Task: estimate the r2SCAN meta-GGA result for Ni14GeAs (space group P4/mmm).
Answer: mean Bader charge (Ni) 0.00 e, mean Bader charge (Ge) 0.16 e and mean Bader charge (As) -0.18 e

Q: What does r2SCAN meta-GGA give for PdPtAu2 (space group R3m)?
A: The mean Bader charge (Pd) is 0.05 e, the mean Bader charge (Pt) is -0.07 e and the mean Bader charge (Au) is 0.01 e.

Q: What does r2SCAN meta-GGA give for Ba3Zn3Al (space group Cmcm)?
A: The mean Bader charge (Ba) is 1.03 e, the mean Bader charge (Zn) is -0.95 e and the mean Bader charge (Al) is -0.24 e.

Q: What does r2SCAN meta-GGA give for Au2SiSb (space group R-3m)?
A: The mean Bader charge (Au) is -0.68 e, the mean Bader charge (Si) is 0.79 e and the mean Bader charge (Sb) is 0.56 e.

Q: What does r2SCAN+rVV10 give for C13H15O4P (space group P2_1)?
A: The mean Bader charge (C) is 0.00 e, the mean Bader charge (H) is 0.14 e, the mean Bader charge (P) is 3.61 e and the mean Bader charge (O) is -1.41 e.

Task: estimate the r2SCAN+rVV10 result for ThIBr (space group P2_1/m).
Answer: mean Bader charge (Th) 1.34 e, mean Bader charge (I) -0.63 e and mean Bader charge (Br) -0.71 e

Task: estimate the r2SCAN meta-GGA result for RhPdZnGa (space group P4mm).
Answer: mean Bader charge (Rh) -0.62 e, mean Bader charge (Pd) -0.51 e, mean Bader charge (Zn) 0.47 e and mean Bader charge (Ga) 0.65 e

Q: What does r2SCAN+U give for NaLi2TiCl6 (space group P1)?
A: The mean Bader charge (Na) is 0.88 e, the mean Bader charge (Li) is 0.92 e, the mean Bader charge (Ti) is 1.95 e and the mean Bader charge (Cl) is -0.78 e.

Task: estimate the r2SCAN meta-GGA result for Y2NiSb (space group Pnma).
Answer: mean Bader charge (Y) 1.53 e, mean Bader charge (Ni) -1.23 e and mean Bader charge (Sb) -1.83 e

Q: What does r2SCAN+U give for Fe5(PO4)2(P2O7)2 (space group P2_1)?
A: The mean Bader charge (Fe) is 1.94 e, the mean Bader charge (P) is 3.89 e and the mean Bader charge (O) is -1.50 e.

Q: What does r2SCAN meta-GGA give for La2V2N5 (space group P1)?
A: The mean Bader charge (La) is 1.95 e, the mean Bader charge (V) is 1.87 e and the mean Bader charge (N) is -1.53 e.

Task: estimate the r2SCAN meta-GGA result for Sc3NiRh2In3 (space group P-62m).
Answer: mean Bader charge (Sc) 1.56 e, mean Bader charge (Ni) -0.88 e, mean Bader charge (Rh) -1.63 e and mean Bader charge (In) -0.18 e

Q: What does r2SCAN meta-GGA give for Ti2NiPdCu2In2 (space group P-4m2)?
A: The mean Bader charge (Ti) is 1.37 e, the mean Bader charge (Ni) is -0.86 e, the mean Bader charge (Pd) is -1.13 e, the mean Bader charge (Cu) is -0.49 e and the mean Bader charge (In) is 0.11 e.

Q: What does r2SCAN meta-GGA give for YScGa3 (space group Cmcm)?
A: The mean Bader charge (Y) is 1.64 e, the mean Bader charge (Sc) is 1.51 e and the mean Bader charge (Ga) is -1.05 e.

Task: estimate the r2SCAN meta-GGA result for SrAg2ZnSn (space group Imm2).
Answer: mean Bader charge (Sr) 1.43 e, mean Bader charge (Ag) -0.48 e, mean Bader charge (Zn) -0.18 e and mean Bader charge (Sn) -0.28 e

Q: What does r2SCAN+rVV10 give for BaAu4As2 (space group C2/m)?
A: The mean Bader charge (Ba) is 1.44 e, the mean Bader charge (Au) is -0.33 e and the mean Bader charge (As) is -0.07 e.

Q: What does r2SCAN+rVV10 give for BaSnS3 (space group C2/c)?
A: The mean Bader charge (Ba) is 1.55 e, the mean Bader charge (Sn) is 1.68 e and the mean Bader charge (S) is -1.08 e.

Q: What does r2SCAN meta-GGA give for Li3Ca2YbPb3 (space group P-6m2)?
A: The mean Bader charge (Li) is 0.85 e, the mean Bader charge (Ca) is 1.33 e, the mean Bader charge (Yb) is 1.33 e and the mean Bader charge (Pb) is -2.18 e.

Task: estimate the r2SCAN meta-GGA result for Bi2ZnO5 (space group Pbca).
Answer: mean Bader charge (Bi) 2.27 e, mean Bader charge (Zn) 1.37 e and mean Bader charge (O) -1.18 e

Q: What does r2SCAN meta-GGA give for Co3S4 (tricobalt tetrasulfide) (space group C2/m)?
A: The mean Bader charge (Co) is 0.83 e and the mean Bader charge (S) is -0.62 e.

Task: estimate the r2SCAN meta-GGA result for Sr3Zr2Nb2O12 (space group R-3m).
Answer: mean Bader charge (Sr) 1.65 e, mean Bader charge (Zr) 2.66 e, mean Bader charge (Nb) 2.91 e and mean Bader charge (O) -1.34 e

Task: estimate the r2SCAN meta-GGA result for SrAu2Sn2 (space group I4/mmm).
Answer: mean Bader charge (Sr) 1.46 e, mean Bader charge (Au) -0.88 e and mean Bader charge (Sn) 0.15 e

Task: estimate the r2SCAN+rVV10 result for NbTe2 (niobium ditelluride) (space group R3m).
Answer: mean Bader charge (Nb) 1.21 e and mean Bader charge (Te) -0.61 e

Q: What does r2SCAN meta-GGA give for MnNiPtIn (space group F-43m)?
A: The mean Bader charge (Mn) is 0.85 e, the mean Bader charge (Ni) is -0.21 e, the mean Bader charge (Pt) is -1.30 e and the mean Bader charge (In) is 0.65 e.